Simulation summary

Calculations on MnFe2Co (F-43m) with DFT-r2SCAN yield a total magnetic moment per atom of 2.63 μB/atom. With DFT-r2SCAN, we obtain for Na3Sr3Cd (Imm2) a total magnetic moment per atom of 0.00 μB/atom. With DFT-r2SCAN, we obtain for Pd4ZnAl3 (R-3m) a total magnetic moment per atom of 0.00 μB/atom. Calculations on La2SeS2 (P-3m1) with DFT-r2SCAN yield a total magnetic moment per atom of 0.00 μB/atom.